First-principles data

When PdAu4Cu3Sn4 [C2/m] (pressure: 1.5 GPa) is calculated with r2SCAN meta-GGA, the mean density of states in a window of roughly ±0.4 eV centred on E_F is 0.310 states/eV per atom.
We ran revTPSS on LiFe6Ge3Si [R3m] and found that its mean density of states in a window of roughly ±0.4 eV centred on E_F is 0.682 states/eV per atom, its spin polarisation in the vicinity of the Fermi level is -30.81 % and its maximum spin magnetic moment on a single atom is 1.980 Bohr magnetons.
We ran GFN1-xTB (tight binding) on NbMo3Se8 [P-6m2] (remark: doubtful: it relaxed to a cell whose proportions differ from the given one's by over 8%) and found that its mean density of states in a window of roughly ±0.4 eV centred on E_F is 0.285 states/eV per atom.
We ran r2SCAN meta-GGA on HfNbN2 [C2/m] and found that its mean density of states in a window of roughly ±0.4 eV centred on E_F is 0.317 states/eV per atom and its ΔE vs. C2/m order is 41.87 meV atom⁻¹.
We ran r2SCAN+D3(BJ) on NbW2MoS8 [P3m1] (-1.5% (0001) biaxial strain) and found that its mean density of states in a window of roughly ±0.4 eV centred on E_F is 0.194 states/eV per atom, its E(ε) − E(0) is 7.813 meV atom⁻¹ and its mean in-plane stress σ_∥ (positive = tensile) is -4.556 GPa.
When RuV2NbO8 [Cm] (uniaxial strain ∥ [001]: +0.75%) is calculated with GGA-PBE, the mean density of states in a window of roughly ±0.4 eV centred on E_F is 0.331 states/eV per atom, the spin polarisation in the vicinity of the Fermi level is 50.52 % and the maximum spin magnetic moment on a single atom is 0.807 Bohr magnetons.
We ran GGA-PBEsol on ordered Si1.5Ge0.5C [Cm] (pressure: 6 GPa) and found that its mean density of states in a window of roughly ±0.4 eV centred on E_F is 0.180 states/eV per atom.
We ran r2SCAN meta-GGA on HfNb2N3 [P2/m] (pressure: 5 GPa) and found that its mean density of states in a window of roughly ±0.4 eV centred on E_F is 0.384 states/eV per atom.
We ran revPBE on ZrTaCu2 [P4mm] (pressure: 4 GPa) and found that its mean density of states in a window of roughly ±0.4 eV centred on E_F is 0.899 states/eV per atom.
When NbReS2Te2 [Pmn21] (+1.2% (001) biaxial strain) is calculated with rev-vdW-DF2, the mean density of states in a window of roughly ±0.4 eV centred on E_F is 0.417 states/eV per atom, the E(ε) − E(0) is 3.514 meV atom⁻¹ and the mean in-plane stress σ_∥ (positive = tensile) is 1.976 GPa.
When MgNiFe4O8 [R3m] (-0.8% (0001) biaxial strain) is calculated with GGA-PBEsol (remark: not the ground state; doubtful: the cells may be in different spin or electronic states, so their differences needn't come from the stated change), the mean density of states in a window of roughly ±0.4 eV centred on E_F is 0.779 states/eV per atom, the spin polarisation in the vicinity of the Fermi level is -61.33 %, the maximum spin magnetic moment on a single atom is 3.456 Bohr magnetons, the E(ε) − E(0) is 27.40 meV atom⁻¹ and the mean in-plane stress σ_∥ (positive = tensile) is -2.516 GPa.
We ran PBE+D3(BJ) on ZrTaSe2Te2 [Cm] and found that its mean density of states in a window of roughly ±0.4 eV centred on E_F is 0.511 states/eV per atom.
When Co2Al5 [P63/mmc] (+3% biaxial strain parallel to (0001), zero out-of-plane strain) is calculated with r2SCAN meta-GGA, the mean density of states in a window of roughly ±0.4 eV centred on E_F is 0.291 states/eV per atom, the E(ε) − E(0) is 23.88 meV atom⁻¹ and the mean in-plane stress σ_∥ (positive = tensile) is 8.934 GPa.
We ran GGA-PBEsol on HfTa5C6 [P-3m1] (uniaxial strain ∥ [0001]: +2.4%) and found that its mean density of states in a window of roughly ±0.4 eV centred on E_F is 0.298 states/eV per atom, its E(ε) − E(0) is 9.506 meV atom⁻¹ and its axial stress under uniaxial loading (tensile positive) is 11.09 GPa.
When VMo2N3 [P-6m2] (+1.6% (11-20) biaxial strain) is calculated with DFT-LDA, the mean density of states in a window of roughly ±0.4 eV centred on E_F is 0.500 states/eV per atom.
When VW2CN2 [P3m1] (pressure: 2 GPa) is calculated with GGA-PBE, the mean density of states in a window of roughly ±0.4 eV centred on E_F is 0.552 states/eV per atom.
We ran BLYP on Mg5HgO6 [Cmmm] and found that its mean density of states in a window of roughly ±0.4 eV centred on E_F is 0.016 states/eV per atom.
When Sb [R-3m] (initial structure: P21/m) is calculated with MS2 (remark: doubtful), the mean density of states in a window of roughly ±0.4 eV centred on E_F is 0.462 states/eV per atom.
We ran GGA-PBEsol on HfZrN2 [C2/m] and found that its mean density of states in a window of roughly ±0.4 eV centred on E_F is 0.351 states/eV per atom.
We ran DFT-LDA on Ta7WC6Si2 [Cm] and found that its mean density of states in a window of roughly ±0.4 eV centred on E_F is 0.383 states/eV per atom.
We ran SCAN on Mg5Co9P7 [P-6] (uniaxial ε_[0001] = +2%, ε_⊥ = 0) and found that its mean density of states in a window of roughly ±0.4 eV centred on E_F is 0.621 states/eV per atom.
We ran GGA-PBEsol on MnCoPtPd [Pmm2] (-0.5% uniaxial strain along [100]) and found that its mean density of states in a window of roughly ±0.4 eV centred on E_F is 1.036 states/eV per atom and its maximum spin magnetic moment on a single atom is 3.557 Bohr magnetons.
We ran rVV10 on CoGa4 [Im-3m] and found that its mean density of states in a window of roughly ±0.4 eV centred on E_F is 0.760 states/eV per atom.
When NbMoN2 [P-3m1] (P-3m1 ordered phase, 62% dissimilar pairs) is calculated with GGA-PBE, the mean density of states in a window of roughly ±0.4 eV centred on E_F is 0.433 states/eV per atom and the energy relative to the P-3m1 ordering with 25% unlike pairs is -12.87 meV atom⁻¹.
We ran r2SCAN meta-GGA on RhBi2 [P21/c] (+1.5% biaxial strain in the (001) plane) and found that its mean density of states in a window of roughly ±0.4 eV centred on E_F is 0.329 states/eV per atom, its E(ε) − E(0) is 6.249 meV atom⁻¹ and its mean in-plane stress σ_∥ (positive = tensile) is 2.673 GPa.
When Hf3SnSe8 [P-3m1] (+1.6% (0001) biaxial strain) is calculated with r2SCAN+D3(BJ)-ATM, the mean density of states in a window of roughly ±0.4 eV centred on E_F is 0.137 states/eV per atom, the E(ε) − E(0) is 5.136 meV atom⁻¹ and the mean in-plane stress σ_∥ (positive = tensile) is 1.986 GPa.
When ordered Hf0.6Zr0.4STe [P3m1] (+1.5% biaxial strain parallel to (0001), zero out-of-plane strain) is calculated with DFT-LDA (remark: doubtful), the mean density of states in a window of roughly ±0.4 eV centred on E_F is 0.205 states/eV per atom.
When FeNbO2Se2 [P2/m] (nonmagnetic calculation) is calculated with GGA-PBEsol (remark: doubtful), the mean density of states in a window of roughly ±0.4 eV centred on E_F is 0.699 states/eV per atom.
We ran GGA-PBE on In2AlPSb2 [C2/m] (pressure: 4 GPa) and found that its mean density of states in a window of roughly ±0.4 eV centred on E_F is 0.303 states/eV per atom.
We ran GGA-PBEsol on MnFe2Co2Ni7 [P-4m2] and found that its mean density of states in a window of roughly ±0.4 eV centred on E_F is 0.899 states/eV per atom, its spin polarisation in the vicinity of the Fermi level is -24.37 % and its maximum spin magnetic moment on a single atom is 2.883 Bohr magnetons.
When RuCoIr2Si8 [P4mm] is calculated with PW91, the mean density of states in a window of roughly ±0.4 eV centred on E_F is 0.406 states/eV per atom.
When TaMo3S8 [P-6m2] is calculated with r2SCAN meta-GGA, the mean density of states in a window of roughly ±0.4 eV centred on E_F is 0.169 states/eV per atom.